DFT results

With PBEsol, we obtain for Re3B (Cmcm, #63) (-1% [100] uniaxial strain) a d_max from B to its first coordination shell of 2.231 angstrom and an avg. transverse strain ε_T of 0.336 %.
Calculations on InB7N8 (Cmm2) (at 8 GPa) with rev-vdW-DF2 yield a d_max from B to its first coordination shell of 1.534 angstrom and a relative change in volume ΔV/V_0 of -12.51 %.
Calculations on NiB (Cmcm) (-1.5% uniaxial strain along [001]) with PBEsol yield a d_max from B to its first coordination shell of 1.774 angstrom and an avg. transverse strain ε_T of 0.529 %.
With PBEsol, we obtain for MgAl3B8 (Pmmm, #47) (+2.4% equibiaxial strain in (001)) a d_max from B to its first coordination shell of 1.802 angstrom and a strain component in the direction normal to (001) of -0.293 %.
Calculations on WB4 (Immm) (+1.5% biaxial strain in the (001) plane) with PBEsol yield a d_max from B to its first coordination shell of 1.946 angstrom and a strain component in the direction normal to (001) of -0.326 %.
Calculations on AlB5N6 (Cm, #8) (+2.4% equibiaxial strain in (001)) with LDA yield a d_max from B to its first coordination shell of 1.680 angstrom and a strain component in the direction normal to (001) of -0.744 %.
With PBEsol, we obtain for ScGaB2N4 (Amm2, #38) (+1% [010] uniaxial strain) a d_max from B to its first coordination shell of 1.719 angstrom and an avg. transverse strain ε_T of -0.200 %.
With PBE, we obtain for GaB2P3 (Cmc21, #36) (-1.2% equibiaxial strain in (100)) a d_max from B to its first coordination shell of 2.072 angstrom and a strain component in the direction normal to (100) of 0.391 %.
Calculations on CrMnB8 (C2/m, #12) (+1.5% equibiaxial strain in (001)) with PBEsol yield a d_max from B to its first coordination shell of 2.223 angstrom and a strain component in the direction normal to (001) of -0.761 %.
With rev-vdW-DF2, we obtain for AlB3N4 (Pmm2, #25) (under 3 GPa pressure) a d_max from B to its first coordination shell of 1.497 angstrom and a relative change in volume ΔV/V_0 of -6.104 %.
With PBE, we obtain for FeCoB2 (P21/m, #11) (-1.6% equibiaxial strain in (001)) a d_max from B to its first coordination shell of 1.797 angstrom and a strain component in the direction normal to (001) of 1.883 %.
Calculations on Fe3CoB2 (Fmm2) with LDA yield a d_max from B to its first coordination shell of 2.116 angstrom.
Calculations on B3N2P (Imm2, #44) with PBE yield a d_max from B to its first coordination shell of 1.669 angstrom.
With PBE, we obtain for Ga2B3N3As2 (Cm, #8) (under 6 GPa pressure) a d_max from B to its first coordination shell of 1.666 angstrom and a relative change in volume ΔV/V_0 of -3.545 %.
With PBEsol, we obtain for ScAlB2N4 (Pm) (-3% uniaxial strain along [001]) a d_max from B to its first coordination shell of 1.744 angstrom and an avg. transverse strain ε_T of 1.067 %.
Calculations on Ti4B3C (Pm) (+2.4% biaxial strain in the (001) plane) with PBE yield a d_max from B to its first coordination shell of 1.805 angstrom and a strain component in the direction normal to (001) of -1.135 %.
With PBE, we obtain for B5N2As3 (Imm2, #44) a d_max from B to its first coordination shell of 1.778 angstrom.
With PBEsol, we obtain for ScBP2 (Amm2, #38) a d_max from B to its first coordination shell of 1.983 angstrom.
Calculations on AlBN2 (Pmm2, #25) (under 1.5 GPa pressure) with r2SCAN+D3(BJ) yield a d_max from B to its first coordination shell of 1.546 angstrom and a relative change in volume ΔV/V_0 of -4.229 %.
Calculations on B2NP (Pmm2) (at 1 GPa) with PBE+D3(BJ) yield a d_max from B to its first coordination shell of 1.549 angstrom and a relative change in volume ΔV/V_0 of -2.983 %.
With PBEsol, we obtain for W2CoB2 (Immm, #71) a d_max from B to its first coordination shell of 2.064 angstrom.
Calculations on Al3B5N8 (Cm, #8) (-1% [100] uniaxial strain) with r2SCAN yield a d_max from B to its first coordination shell of 1.693 angstrom and an avg. transverse strain ε_T of 0.211 %.
Calculations on ZnB2CSi (Pmn21, #31) (under 4.5 GPa pressure) with PBEsol yield a d_max from B to its first coordination shell of 2.066 angstrom and a relative change in volume ΔV/V_0 of -8.076 %.
Calculations on GaB5N3Sb3 (C2, #5) (under 1.5 GPa pressure) with PBE+D3(BJ) yield a d_max from B to its first coordination shell of 1.532 angstrom and a relative change in volume ΔV/V_0 of -5.331 %.
With r2SCAN, we obtain for Ga2BP3 (Imm2, #44) (under 5 GPa pressure) a d_max from B to its first coordination shell of 2.069 angstrom and a relative change in volume ΔV/V_0 of -4.231 %.
With PBE, we obtain for CaMgB8 (Pmn21, #31) (-0.5% equibiaxial strain in (001)) a d_max from B to its first coordination shell of 1.873 angstrom and a strain component in the direction normal to (001) of 0.251 %.
With PBE, we obtain for Fe3CoB4 (Pm, #6) (+1% [001] uniaxial strain) a d_max from B to its first coordination shell of 1.800 angstrom and an avg. transverse strain ε_T of -0.312 %.
Calculations on Fe3NiB4 (Pmn21, #31) with PBEsol yield a d_max from B to its first coordination shell of 1.800 angstrom.
With r2SCAN+D3(BJ), we obtain for AlB4N3As2 (Cm, #8) (under 3 GPa pressure) a d_max from B to its first coordination shell of 1.511 angstrom and a relative change in volume ΔV/V_0 of -7.782 %.
Calculations on In2BSb3 (Imm2, #44) (-1.2% [001] uniaxial strain) with r2SCAN yield a d_max from B to its first coordination shell of 2.461 angstrom and an avg. transverse strain ε_T of 0.400 %.
Calculations on Al2B3N4P (Cm, #8) (under 6 GPa pressure) with rev-vdW-DF2 yield a d_max from B to its first coordination shell of 1.404 angstrom and a relative change in volume ΔV/V_0 of -7.464 %.
With PBEsol, we obtain for HfTiB2 (Pmc21, #26) (+1% [100] uniaxial strain) a d_max from B to its first coordination shell of 1.851 angstrom and an avg. transverse strain ε_T of -0.161 %.